{"compound": "Ba2GaTaO6", "space_group": "Fm-3m", "method": "r2SCAN, of the electrons alone, at long wavelengths", "refractive index n": 2.120, "birefringence": 0.000}
{"compound": "scheelite-type lutetium orthovanadate", "space_group": "I4₁/a, no. 88", "method": "the Bethe-Salpeter equation (on r2SCAN's bands, from G0W0's gap)", "theoretical optical gap (first bright exciton, based on the G₀W₀ band gap) [eV]": 3.91}
{"compound": "BaCu₂", "space_group": "P6/mmm, no. 191", "method": "r2SCAN meta-GGA", "theoretical density [g cm⁻³]": 5.96, "energy relative to competing phases [meV atom⁻¹]": 42, "energy of cohesion [eV atom⁻¹]": 3.26, "electronic DOS g(EF) [per eV per atom]": 0.44}
{"compound": "RbSmSe₂", "space_group": "R-3m, no. 166", "method": "HSE06 hybrid DFT", "remark": "4f levels left out", "theoretical direct band gap [eV]": 3.32}
{"compound": "chalcopyrite silver gallium sulfide", "system": "temperature: 300", "method": "Boltzmann equation in PET-MAD, on a structure that the potential relaxed and DFT didn't", "fractional contribution of the wave-like channel to κph at T = 300 K from the BTE using a machine-learning potential (MLP) [%]": 13, "relative contribution of four-phonon processes to the scattering of heat-carrying modes at 300 K, from the Boltzmann transport equation with a machine-learned potential [%]": 27, "Λ50 at 300 K (phonon BTE, MLIP) [nm]": 12.5}
{"compound": "Ti₂TcH₂", "space_group": "I4/mmm, no. 139", "method": "r2SCAN meta-GGA", "electrical resistivity due to phonon scattering at 300 K in the direction of highest conductivity, calculated with r²SCAN [uOhm cm]": 14.11, "ρ_max/ρ_min over crystal directions in r2SCAN": 1.1, "r2SCAN electron-phonon resistivity at 77 K in the Ziman approximation [uOhm cm]": 1.50, "temperature coefficient of the phonon-limited resistivity at 300 K in r2SCAN [% per K]": 0.413, "electron transport lifetime τtr at 300 K (Drude model, r2SCAN) [fs]": 16.8, "unscreened plasma frequency ωp from the r²SCAN functional [eV]": 4.41}
{"compound": "PtCu₄Al₂", "space_group": "C2/m, no. 12", "method": "r2SCAN, for the best-conducting or the mean polarisation", "lowest plasmon energy for the most conductive or the average polarisation [eV]": 18.40}
{"compound": "LaNiH₃", "space_group": "Cmcm, no. 63", "method": "r2SCAN meta-GGA", "theoretical density [g cm⁻³]": 5.96, "energy relative to competing phases [meV atom⁻¹]": 55, "energy of cohesion [eV atom⁻¹]": 3.62, "electronic DOS g(EF) [per eV per atom]": 0.15}